bare α-Al2O3(0001), N atom (bonded to 2 C and Al, and to Al of the surface; one of 3 alike) of intact adsorbed Al(NMe2)3, coverage 0.73 per nm²
functional: PBEsol ΔSCF on r2SCAN+rVV10 geometries
remark: its lab check passed, but had no case like this; partly dissociated, with a bond stretched by over 18%
core-level N 1s binding energy (from the vacuum level of the adsorbate-free surface, calibrated to one measured line): 403.98 eV

surface-hydroxylated m-ZrO2(-111) (4.5 OH_br/nm²), N atom (bonded to 2 C) of intact adsorbed 1,2,4-triazole, surface coverage 0.75 nm⁻²
functional: r2SCAN ΔSCF on r2SCAN+rVV10 geometries
remark: its lab check passed, but had no case like this
core-level N 1s binding energy (from the vacuum level of the adsorbate-free surface, calibrated to one measured line): 404.16 eV

amorphous InGaZnO4 with 6.9 OH per nm², N atom (in C4H12HfN2; bonded to 2 C and Hf) of the adsorbed product of the step O-H* + O-Hf(NMe2)3* → (O)2Hf(NMe2)2* + HNMe2 (earlier: Hf(NMe2)4 binds at O-H and loses NMe2 as HNMe2), coverage 0.86 per nm²
functional: HSE06 ΔSCF on r2SCAN+rVV10 geometries
remark: its lab check passed, but had no case like this; one small patch, and a learned potential made the glass; the surface is metastable, as it has a lower form; the product may have lower forms
core-level N 1s binding energy (from the vacuum level of the adsorbate-free surface, calibrated to one measured line): 402.34 eV

clean (10-10)-oriented AlN surface, surface N atom (bonded to 3 Al, and to Si of the adsorbate; 0.1 Å above the adsorbate-free surface's top heavy atom) beside the adsorbed product of the step SiH3(NiPr2) → SiH3* + NiPr2*, surface coverage 1.08 nm⁻²
functional: PBEsol ΔSCF on r2SCAN+rVV10 geometries
remark: its lab check passed, but had no case like this; the product may have lower forms
core-level N 1s binding energy (from the vacuum level of the adsorbate-free surface, calibrated to one measured line): 402.31 eV
core-level N 1s binding-energy shift (relative to the substrate's own line): 0.95 eV